{"compound": "Ni on W's site in free-standing monolayer 2H-WSe2", "method": "hybrid DFT (HSE06)", "remark": "the spin is unsure; such sites, shapes and spins missed their lab check", "net spin magnetic moment (q = -2) [Bohr magnetons]": 0.0}
{"compound": "N on Se's site in free-standing monolayer 2H-MoSe2", "method": "hybrid DFT (HSE06)", "remark": "such sites, shapes and spins missed their lab check", "net spin magnetic moment (q = -1) [Bohr magnetons]": 0.0, "d_min(N–Mo) in charge state -1 [Å]": 1.99, "Bader net charge on nitrogen in charge state -1 [e]": -1.21}
{"compound": "Sb on In's site beside a vacancy of Se in free-standing monolayer InSe", "method": "hybrid DFT (HSE06)", "remark": "such sites, shapes and spins missed their lab check", "net spin magnetic moment (q = 0) [Bohr magnetons]": 0.0, "d_min(Sb–Se) in charge state 0 [Å]": 2.68, "Bader net charge on antimony in charge state 0 [e]": -0.05, "net spin magnetic moment (q = -1) [Bohr magnetons]": 1, "d_min(Sb–In) in charge state -1 [Å]": 2.86, "Bader net charge on antimony in charge state -1 [e]": -0.14}
{"compound": "V_O with H and F added, near the amorphous SiO2/amorphous InGaZnO4 interface", "system": "distance from interface 1 into the amorphous InGaZnO4: 0.8 Å", "method": "hybrid DFT (HSE06)", "remark": "one site in one model", "M_tot (spin) for charge state +2 [Bohr magnetons]": 0.00}
{"compound": "interstitial hydrogen near the SiO2/Si(111) heterointerface", "system": "9.0 Å into the Si from interface 2, bonded to 2 Si at charge +1, bonded to 1 Si at charge -1", "method": "hybrid DFT (HSE06)", "remark": "one site in one model", "M_tot (spin) for charge state 0 [Bohr magnetons]": 1, "H–Si bond length, the shortest bond of the H atom, in charge state 0 [Å]": 1.609, "IAO partial charge on H (charge state 0) [e]": -0.11, "largest atomic Hirshfeld spin population, on Si, charge state 0 [Bohr magnetons]": 0.20}
{"compound": "N on O's site with added H near the interface of amorphous HfO2 on amorphous InGaZn4O7", "system": "2.7 Å into the amorphous InGaZn4O7 from interface 1", "method": "hybrid DFT (HSE06)", "remark": "one site in one model; the passivant doesn't stay bonded at the defect", "M_tot (spin) for charge state +4 [Bohr magnetons]": 2, "largest atomic Hirshfeld spin population, on N, charge state +4 [Bohr magnetons]": 0.96}
{"compound": "S-site Nb in free-standing 2H-WS2 single layer", "method": "hybrid DFT (HSE06)", "remark": "such sites, shapes and spins missed their lab check", "net spin magnetic moment (q = -1) [Bohr magnetons]": 2, "d_min(Nb–W) in charge state -1 [Å]": 2.63, "Bader net charge on niobium in charge state -1 [e]": 0.82}
{"compound": "Sb on Ga's site in free-standing monolayer GaS", "method": "hybrid DFT (HSE06)", "remark": "such sites, shapes and spins missed their lab check", "net spin magnetic moment (q = 0) [Bohr magnetons]": 0.0, "d_min(Sb–S) in charge state 0 [Å]": 2.46, "Bader net charge on antimony in charge state 0 [e]": 0.73, "net spin magnetic moment (q = -1) [Bohr magnetons]": 1, "d_min(Sb–S) in charge state -1 [Å]": 2.52, "Bader net charge on antimony in charge state -1 [e]": 0.41}